Computed values

When tantalum vanadium phosphide (TaV3P4) (space group Cm, no. 8) is calculated with PBEsol, the density is 6.996 g/cc, the mean NN distance is 2.381 angstrom, the a-axis lattice constant is 11.16 angstrom, the lattice parameter b is 3.209 angstrom, the cell parameter along the c axis is 6.327 angstrom and the conventional-cell β is 106.4 °.
We ran rVV10 on a sheet of Ta3NbS8 (space group P-3m1) (2 layers) (remark: doubtful) and found that its density of electronic states g(E) within roughly 0.2 eV on either side of the Fermi level is 0.522 states/eV per atom.
When a (0001) slab of Cr-Sn compound CrSn2 (t ≈ 10 Å, outermost Cr atoms replaced with W) is calculated with PBE, the E_vac − EF is 4.3 eV.
When the Sr-Ga compound SrGa2 (space group P6/mmm, no. 191) is calculated with PBEsol, the a-axis lattice constant is 4.307 angstrom and the cell parameter along the c axis is 4.733 angstrom. Measurements on SrGa2 (P6/mmm) find a = 4.345 Å (AlB2 type).
We ran PET-MAD-S 1.6 (machine-learned potential) on the (11-20) surface of Mg2AsCl (space group R3m) (6.5 Å film) and found that its E_surf is 0.4 J m⁻².
When a neutral vacancy on the indium sublattice (V_In) in scandium indium nitride (Sc2InN3) (space group I4/mmm, no. 139) (30-atom simulation cell) is calculated with AM05 (remark: doubtful), the total spin magnetic moment of the cell is 0.404 μB and the maximum spin magnetic moment on a single atom is 0.034 μB.
We ran HSE06@PBE on the (10-10) surface of ZrSiC2 (space group P63mc) (8.5 Å film) and found that its computed min. direct gap is 1.000 eV.
We ran PET-OMAD-S (machine-learned potential) on hexagonal CdTe(10-10) (slab thickness = 8.1 Å) and found that its E_surf is 0.2 J m⁻².
When a neutral vacancy on the indium sublattice (V_In) (site 2 of 2) in scandium indium gallium nitride (Sc2In2GaN5) (space group R3m, no. 160) (30-atom simulation cell) is calculated with PBE (remark: doubtful: the moment doesn't fit the electron count, so bands are partly filled on this k-mesh), the total spin magnetic moment of the cell is 1.974 μB and the maximum spin magnetic moment on a single atom is 0.518 μB.
We ran PBEsol on Hg3ZnSe2Te2 (space group Pm) and found that its atomic volume is 30 Å^3/atom.
We ran PBE on Si2GeN4 (space group Imma) and found that its atomic volume is 9 Å^3/atom.
When the (11-20) facet of cobalt germanide (Co3Ge2) (space group P-6m2, no. 187) (slab thickness = 3.9 Å) is calculated with PBE, the magnetic moment per atom is 0.6 μB/atom.
When HfSnSiGeO8 (space group Imm2) is calculated with vdW-DF-cx (remark: doubtful: it includes the strain energy of another functional's geometry), the mixing enthalpy with respect to Immm Sn2SiGeO8 and Immm Hf2SiGeO8 is 9.280 meV/atom.
When B1 KF(110) (slab thickness = 9.4 Å) is calculated with PBEsol, the computed min. direct gap is 4.767 eV. In the lab, bulk KF (rocksalt, Fm-3m) shows a band gap of 10.7 eV.
When K2PdBr4 (space group P4/mmm) is calculated with PBE0@PBE, the computed occupied-unoccupied gap is 3.317 eV.
We ran GFN1-xTB (tight binding) on ordered Sn0.125Si0.375Ge0.5 (space group P-43m, no. 215) and found that its atomic volume is 24 Å^3/atom.
When Ga substituting for Ir in RuIr2NiSi8 (space group Cmmm) (1 in 4) is calculated with r2SCAN+rVV10, the energy of substitution is 2.5 eV.
When the (11-20) surface of Ga3Al2As5 (space group R3m) (4.1 Å film) is calculated with PBE+D3(BJ) (remark: doubtful: it includes the strain energy of another functional's geometry), the E_surf is 0.7 J m⁻².
When the (100) facet of lithium silver aluminum nitride (Li2AgAlN2) (space group Pmn2_1, no. 31) (slab thickness = 6.4 Å) is calculated with PBE (remark: doubtful: the cells may differ in a second way, such as a distortion that only some of them made, so their differences needn't come from the stated change), the mean NN distance is 1.925 angstrom, the z_max − z_min of the slab's atomic positions is 6.605 angstrom and the shortest interatomic distance is 1.809 angstrom.
We ran BLYP on the (100) facet of Li-Sc compound LiSc (space group P4/nmm, no. 129) (slab thickness = 9.6 Å) and found that its E_vac − EF is 2.0 eV.
We ran GFN1-xTB (tight binding) on neutral interstitial rhodium (Rh_i) in Rh (27 atoms per supercell, pure elements as reference) and found that its formation energy is 5.0 eV.
We ran r²SCAN on the (001) facet of rammelsbergite (NiAs2) (space group Pnnm, no. 58) (slab thickness = 7.1 Å) and found that its density of electronic states g(E) within roughly 0.2 eV on either side of the Fermi level is 0.534 states/eV per atom.
We ran r2SCAN+rVV10 on a neutral arsenic-on-platinum antisite (As_Pt) in platinum arsenide (PtAs2) (space group P-3m1, no. 164) (27-atom simulation cell) and found that its density of electronic states g(E) within roughly 0.4 eV on either side of the Fermi level is 0.422 states/eV per atom.
We ran rSCAN on hexagonal-diamond Ge(0001) (16.8-Å-thick slab passivated with hydrogen) and found that its ionization potential is 4.4 eV.
When NbZrCN(110) (space group P4/mmm, no. 123) (slab thickness = 6.7 Å) is calculated with PBEsol, the E_vac − EF is 3.0 eV.
We ran WC on ordered Sn0.25Si0.25Ge0.5 (space group P-4m2, no. 115) and found that its computed energy gap is 0.0 eV.
We ran WC on the (11-20) facet of indium gallium aluminum phosphide (InGaAlP3) (space group P3m1, no. 156) (slab thickness = 4.0 Å) and found that its ionization potential is 5.8 eV.
We ran r²SCAN on a substitutional fluorine impurity at the oxygen site (F_O) in alpha-SnO (site fraction 1/16) and found that its density of electronic states g(E) within roughly 0.4 eV on either side of the Fermi level is 0.075 states/eV per atom.
We ran PBE on TaNbO5 (space group Amm2) and found that its density is 5.956 g/cc, its mean NN distance is 1.940 angstrom, its a-axis lattice constant is 3.881 angstrom, its lattice parameter b is 3.862 angstrom, its cell parameter along the c axis is 13.16 angstrom and its mean Ta–neighbor distance (6 nearest neighbors) is 1.999 angstrom.
We ran rev-vdW-DF2 on a two-dimensional crystal of MoSSe (space group C2/m, no. 12) (2-layer-thick film) (remark: doubtful) and found that its me* is 0.73 m0.
When a neutral S vacancy (3-fold site) in WS3 (space group Imma) (32-atom cell) is calculated with PBEsol, the density of electronic states g(E) within roughly 0.4 eV on either side of the Fermi level is 0.513 states/eV per atom.
We ran HSE06 on sodium lithium niobium oxide (NaLiNb2O6) (space group R3, no. 146) (remark: doubtful: it includes the strain energy of another functional's geometry) and found that its mixing enthalpy with respect to R3c LiNbO3 and R3c NaNbO3 is 16.01 meV/atom.